* Mn₂InCr₃Se₈ [R-3m, no. 166]: derived from Berry phases for the Born charges (r²SCAN) mean Born charge of In 3.41 e